DFT results

Compound & Functional & Energy released on binding H2O [kJ mol⁻¹] & Energy released on binding CH3CN [kJ mol⁻¹] & Df [Å] \\
\hline
Ti site in siliceous SSZ-35 (STF) with 2 Ge atoms & PBE-D3 & 41.7 & 64.3 & 4.7 \\